DFT results

Ca2AuMg (P4/mmm, no. 123) | BLYP | Debye temperature (elastic) 218.6 K